Relaxed structures from a DFT study of the reaction AsHC(CH3)3* → AsH* + H* + CH2C(CH3)2(g) (β-hydride elimination; the group's β H atom goes to a surface Ge atom that is two bonds from its site) at the two atoms of one dimer (Ge-AsHC(CH3)3 and Ge-H) on otherwise clean Ge(001)-2×1

They can include metastable forms and reference structures, such as a clean host or a free molecule. Learned potentials proposed many of the starting structures, and made any amorphous part.

A slab (AsC4Ge112H45), relaxed in r2SCAN+rVV10 with the first 64 atoms held:
162
Lattice="16.001 0 0 0 16.001 0 0 0 27.5" pbc="T T F"
H 2 0.829 6
H 6 0.829 6
H 10.001 0.829 6
H 14.001 0.829 6
H 2 3.171 6
H 6 3.171 6
H 10.001 3.171 6
H 14.001 3.171 6
H 2 4.829 6
H 6 4.829 6
H 10.001 4.829 6
H 14.001 4.829 6
H 2 7.171 6
H 6 7.171 6
H 10.001 7.171 6
H 14.001 7.171 6
H 2 8.83 6
H 6 8.83 6
H 10.001 8.83 6
H 14.001 8.83 6
H 2 11.172 6
H 6 11.172 6
H 10.001 11.172 6
H 14.001 11.172 6
H 2 12.83 6
H 6 12.83 6
H 10.001 12.83 6
H 14.001 12.83 6
H 2 15.172 6
H 6 15.172 6
H 10.001 15.172 6
H 14.001 15.172 6
Ge 2 2 7
Ge 6 2 7
Ge 10.001 2 7
Ge 14.001 2 7
Ge 2 6 7
Ge 6 6 7
Ge 10.001 6 7
Ge 14.001 6 7
Ge 2 10.001 7
Ge 6 10.001 7
Ge 10.001 10.001 7
Ge 14.001 10.001 7
Ge 2 14.001 7
Ge 6 14.001 7
Ge 10.001 14.001 7
Ge 14.001 14.001 7
Ge 0 2 8.414
Ge 4 2 8.414
Ge 8.001 2 8.414
Ge 12.001 2 8.414
Ge 0 6 8.414
Ge 4 6 8.414
Ge 8.001 6 8.414
Ge 12.001 6 8.414
Ge 0 10.001 8.414
Ge 4 10.001 8.414
Ge 8.001 10.001 8.414
Ge 12.001 10.001 8.414
Ge 0 14.001 8.414
Ge 4 14.001 8.414
Ge 8.001 14.001 8.414
Ge 12.001 14.001 8.414
Ge 4.027 0.003 9.84
Ge 7.946 0.003 9.837
Ge 11.992 0.008 9.839
Ge 15.938 0.001 9.825
Ge 4.054 3.991 9.812
Ge 7.985 3.993 9.813
Ge 12.078 3.983 9.801
Ge 15.994 3.998 9.826
Ge 4.015 8.009 9.818
Ge 7.96 8.005 9.816
Ge 12.049 8.017 9.797
Ge 15.955 8.003 9.819
Ge 4.061 11.998 9.833
Ge 7.977 12 9.829
Ge 12.018 11.991 9.845
Ge 15.969 12.001 9.831
Ge 1.969 0.002 11.148
Ge 10.048 3.952 11.094
Ge 1.978 8.002 11.147
Ge 10.018 8.048 11.095
Ge 2.019 12.008 11.143
Ge 9.957 0.023 11.2
Ge 2.036 4.004 11.15
Ge 9.984 11.972 11.199
Ge 13.963 0.003 11.327
Ge 6.015 3.97 11.303
Ge 14.03 3.998 11.32
Ge 5.979 8.023 11.302
Ge 13.992 8.009 11.315
Ge 13.997 11.991 11.337
Ge 5.989 0.007 11.364
Ge 6.031 12 11.351
Ge 10.13 6 12.321
Ge 1.991 2.003 12.538
Ge 2.032 6.004 12.545
Ge 1.986 10.009 12.528
Ge 1.992 14.003 12.541
Ge 9.945 14.002 12.542
Ge 9.922 2.037 12.6
Ge 9.946 9.955 12.59
Ge 5.982 5.997 12.687
Ge 6.019 2.016 12.845
Ge 13.998 2.004 12.794
Ge 14.042 6.003 12.761
Ge 6.007 9.986 12.82
Ge 13.983 9.991 12.806
Ge 6.011 14.001 12.821
Ge 13.997 14.002 12.786
Ge 8.193 5.986 13.701
Ge 11.912 6.005 13.993
Ge 0.083 1.868 14.141
Ge 3.903 2.128 14.134
Ge 11.891 2.062 14.12
Ge 3.958 5.864 14.135
Ge 0.109 6.127 14.125
Ge 0.08 9.856 14.134
Ge 11.858 9.976 14.107
Ge 3.896 10.128 14.106
Ge 3.909 13.867 14.136
Ge 11.885 13.963 14.093
Ge 0.078 14.122 14.138
Ge 8.07 9.912 14.227
Ge 8.106 14.087 14.156
Ge 8.08 1.998 14.278
Ge 0.995 3.998 14.922
Ge 3.036 7.991 14.918
Ge 0.975 11.987 14.92
Ge 3.007 15.997 14.925
Ge 10.894 0.012 14.982
Ge 11.193 4.087 15.317
Ge 8.697 4.25 15.323
Ge 8.732 7.713 15.322
Ge 11.227 7.936 15.315
Ge 8.697 12.012 15.368
Ge 11.194 11.977 15.36
Ge 3.388 4 15.749
Ge 0.635 7.988 15.75
Ge 3.369 11.987 15.738
Ge 0.614 15.995 15.75
Ge 8.534 15.998 15.773
H 11.776 4.126 16.741
H 6.676 6.009 16.65
H 11.781 7.867 16.75
H 8.23 12.036 16.835
H 11.763 12.008 16.79
H 5.989 10.01 16.945
As 8.129 5.996 17.125
H 3.791 9.162 17.259
H 3.904 7.402 17.582
C 6.333 9.395 17.771
C 4.077 8.406 17.995
H 7.37 9.506 18.072
C 5.508 8.562 18.405
H 3.398 8.498 18.848
H 5.743 6.662 19.373
C 5.935 7.722 19.568
H 6.994 7.844 19.793
H 5.355 7.985 20.458

A slab (AsC4Ge112H43), relaxed in r2SCAN+rVV10 with the first 64 atoms held:
160
Lattice="16.001 0 0 0 16.001 0 0 0 27.5" pbc="T T F"
H 2 0.829 6
H 6 0.829 6
H 10.001 0.829 6
H 14.001 0.829 6
H 2 3.171 6
H 6 3.171 6
H 10.001 3.171 6
H 14.001 3.171 6
H 2 4.829 6
H 6 4.829 6
H 10.001 4.829 6
H 14.001 4.829 6
H 2 7.171 6
H 6 7.171 6
H 10.001 7.171 6
H 14.001 7.171 6
H 2 8.83 6
H 6 8.83 6
H 10.001 8.83 6
H 14.001 8.83 6
H 2 11.172 6
H 6 11.172 6
H 10.001 11.172 6
H 14.001 11.172 6
H 2 12.83 6
H 6 12.83 6
H 10.001 12.83 6
H 14.001 12.83 6
H 2 15.172 6
H 6 15.172 6
H 10.001 15.172 6
H 14.001 15.172 6
Ge 2 2 7
Ge 6 2 7
Ge 10.001 2 7
Ge 14.001 2 7
Ge 2 6 7
Ge 6 6 7
Ge 10.001 6 7
Ge 14.001 6 7
Ge 2 10.001 7
Ge 6 10.001 7
Ge 10.001 10.001 7
Ge 14.001 10.001 7
Ge 2 14.001 7
Ge 6 14.001 7
Ge 10.001 14.001 7
Ge 14.001 14.001 7
Ge 0 2 8.414
Ge 4 2 8.414
Ge 8.001 2 8.414
Ge 12.001 2 8.414
Ge 0 6 8.414
Ge 4 6 8.414
Ge 8.001 6 8.414
Ge 12.001 6 8.414
Ge 0 10.001 8.414
Ge 4 10.001 8.414
Ge 8.001 10.001 8.414
Ge 12.001 10.001 8.414
Ge 0 14.001 8.414
Ge 4 14.001 8.414
Ge 8.001 14.001 8.414
Ge 12.001 14.001 8.414
Ge 4.027 0.003 9.838
Ge 7.948 0.004 9.838
Ge 11.989 0.009 9.843
Ge 15.939 0.001 9.823
Ge 4.054 3.991 9.812
Ge 7.985 3.993 9.814
Ge 12.078 3.982 9.802
Ge 15.993 3.998 9.825
Ge 4.013 8.009 9.814
Ge 7.96 8.005 9.818
Ge 12.046 8.018 9.799
Ge 15.954 8.003 9.817
Ge 4.062 11.998 9.833
Ge 7.977 12 9.831
Ge 12.019 11.992 9.846
Ge 15.969 12.001 9.83
Ge 1.97 0.003 11.145
Ge 10.049 3.948 11.097
Ge 2.036 4.005 11.148
Ge 1.977 8.004 11.145
Ge 10.02 8.052 11.104
Ge 2.019 12.009 11.141
Ge 9.958 0.026 11.211
Ge 9.985 11.978 11.202
Ge 13.964 0.002 11.323
Ge 6.014 3.968 11.303
Ge 14.031 3.997 11.319
Ge 5.973 8.025 11.297
Ge 13.991 8.007 11.313
Ge 13.999 11.991 11.336
Ge 5.987 0.008 11.36
Ge 6.03 11.999 11.353
Ge 10.125 5.994 12.323
Ge 1.992 2.004 12.535
Ge 2.03 6.006 12.542
Ge 1.985 10.01 12.525
Ge 1.993 14.006 12.539
Ge 9.915 2.049 12.62
Ge 9.938 9.97 12.601
Ge 9.936 13.998 12.556
Ge 5.975 6 12.681
Ge 6.017 2.013 12.843
Ge 14.005 2.001 12.788
Ge 14.04 6.001 12.759
Ge 6.003 9.982 12.818
Ge 13.985 9.99 12.802
Ge 6.007 14.003 12.819
Ge 14.001 14.002 12.783
Ge 8.181 5.992 13.699
Ge 11.918 5.985 14.001
Ge 0.085 1.866 14.138
Ge 3.902 2.126 14.13
Ge 11.91 2.061 14.128
Ge 3.955 5.864 14.13
Ge 0.106 6.126 14.12
Ge 0.078 9.854 14.13
Ge 11.869 9.979 14.113
Ge 3.894 10.127 14.106
Ge 3.907 13.866 14.134
Ge 11.899 13.943 14.101
Ge 0.079 14.123 14.134
Ge 8.058 9.91 14.234
Ge 8.092 14.096 14.164
Ge 8.066 1.991 14.289
Ge 0.993 3.998 14.92
Ge 3.032 7.989 14.915
Ge 0.973 11.986 14.914
Ge 3.005 15.995 14.923
Ge 10.914 0.003 14.963
Ge 11.194 4.072 15.347
Ge 8.675 4.25 15.319
Ge 8.732 7.712 15.322
Ge 11.228 7.93 15.303
Ge 8.68 12.014 15.369
Ge 11.2 11.972 15.396
Ge 3.388 3.999 15.743
Ge 0.63 7.986 15.746
Ge 3.366 11.986 15.736
Ge 0.612 15.993 15.749
Ge 8.552 15.998 15.778
H 6.664 6.022 16.646
H 11.779 7.871 16.739
H 8.197 12.038 16.831
H 5.98 9.956 16.974
As 8.116 5.998 17.123
H 3.79 9.083 17.271
H 3.893 7.334 17.654
C 6.324 9.347 17.804
C 4.071 8.35 18.032
H 7.359 9.463 18.107
C 5.501 8.514 18.441
H 3.39 8.477 18.88
H 5.74 6.62 19.421
C 5.932 7.681 19.608
H 6.991 7.806 19.828
H 5.356 7.948 20.499
